Computed values

Compound & Symmetry & Case & Theory & Remark & Result \\
\hline
Sr5TeSe4 & I4/mmm & - & MACE-MPA-0 (machine-learned potential) & - & mean atomic volume 33 A^3/atom \\
AlSiS$_3$ & P$\bar{3}$1m, #162 & - & HSE06 hybrid DFT & - & C$_{44}$ 39.63 GPa; VRH Poisson's ratio 0.234; aggregate compressional wave velocity V$_P$ 7.273 km s⁻¹; polycrystalline transverse sound velocity 4.284 km s⁻¹; Θ$_D$ (elastic) 527.7 K \\
BiSnTi$_4$N$_2$ & P$\bar{6}$m2, #187 & neutral bismuth-site vacancy, 32 atoms per supercell, pure elements as reference & SevenNet-l3i5 (machine-learned potential) & - & formation enthalpy 0.2 eV \\
PtW & Amm2, #38 & neutral platinum-on-tungsten antisite (next to 8 Pt and 4 W), Pt-rich limit, 36-atom supercell & BEEF-vdW & doubtful: it includes the strain energy of another functional's geometry & formation enthalpy 0.3 eV \\
VTi$_2$Zr$_2$N$_5$ (1 1 0) & I4mm, #107 & 4.4 Å thick & DFT (PBEsol) & - & surface energy σ 1.4 J m-2 \\
PbMgS$_2$ (11$\bar{2}$0) & R$\bar{3}$m, #166 & 7.8 Å thick & HSE06 hybrid DFT & - & calculated minimum direct band gap 2.917 eV \\
SnYMg$_2$N & P4/mmm, #123 & neutral tin-on-yttrium antisite, supercell of 30 atoms & r2SCAN meta-GGA & - & mean outward relaxation of the nearest neighbours around the defect 0.108 Å; largest displacement of a host atom 0.109 Å \\
TlPbCsBr$_6$ (11$\bar{2}$0) & P312, #149 & 11.3 Å thick & r2SCAN+rVV10 & - & valence band maximum below the vacuum level 6.7 eV \\
PtNiCu6 & C2/m & (010) surface, 3.6 Å film & HSE06 hybrid DFT & doubtful: it includes the strain energy of another functional's geometry & surface energy σ 1.6 J m-2 \\
Ti$_5$ZrC$_6$ (0 1 0) & C2/m, #12 & 13.9 Å thick & r2SCAN+SOC & doubtful: it includes the strain energy of another functional's geometry & surface energy σ 3.8 J m-2 \\
W$_2$P$_3$ (0 0 1) & C2/m, #12 & 7.6 Å thick & DFT (PBEsol) & - & density of states within about 0.2 eV of the Fermi energy 0.620 states/eV per atom \\
CuRuNb & I4mm, #107 & tantalum substituting for niobium, 1 out of 9 & HSE06 hybrid DFT & - & density of states within about 0.4 eV of the Fermi energy 0.386 states/eV per atom \\
MoNb$_2$Ti & Fm$\bar{3}$m, #225 & - & HSE06 hybrid DFT & - & calculated E$_{gap}$ 0.0 eV \\
PdRhIr (10$\bar{1}$1) & P$\bar{3}$m1, #164 & 9.2 Å thick & r2SCAN+SOC & - & WF 5.2 eV \\
Ni$_5$Pt$_5$Co$_2$ & C2/m, #12 & neutral nitrogen in an interstitial position, supercell of 36 atoms & r2SCAN meta-GGA & - & largest displacement of a host atom 0.164 Å \\
A15 IrNb$_3$ & - & silicon substituting for iridium, doped with 25% silicon & TM & - & density of states within about 0.4 eV of the Fermi energy 0.851 states/eV per atom \\
CaGeTe$_2$ & R$\bar{3}$m, #166 & phosphorus substituting for tellurium, 1 out of 14 & MACE-MPA-0 (machine-learned potential) & - & substitutional energy 0.6 eV \\
La2Rh2Pd & P4/mbm & (100) surface, 11.0 Å film & rev-vdW-DF2 & - & density of states within about 0.2 eV of the Fermi energy 0.423 states/eV per atom \\
Ga$_7$P$_6$Sb & R3m, #160 & neutral gallium-site vacancy (site 4 of 7), supercell of 42 atoms & CAM-B3LYP & doubtful & calculated largest gap near E$_F$ 0.308 eV; net spin magnetic moment per cell 1 μB \\
Sn$_2$Sr$_3$BaO$_8$ & Cm, #8 & - & r2SCAN meta-GGA & - & conduction-band effective mass 0.39 m₀ \\
Sc2ZrZn & P4/mmm & - & HSE06 hybrid DFT & - & density of states within about 0.2 eV of the Fermi energy 0.781 states/eV per atom \\
ZnAuPdSc (1 1 0) & F$\bar{4}$3m, #216 & 9.0 Å thick & HSE06 hybrid DFT & doubtful: the k-mesh, or the interpolation on it, may be too coarse & density of states within about 0.2 eV of the Fermi energy 0.384 states/eV per atom \\
Hf$_3$SiC (1 1 0) & Cmcm, #63 & 9.7 Å thick & HSE06 hybrid DFT & - & WF 3.6 eV \\
Cu$_2$SiS$_2$Se (0 1 0) & Imm2, #44 & 5.5 Å thick & DFT (PBEsol) & - & calculated minimum direct band gap 0.719 eV \\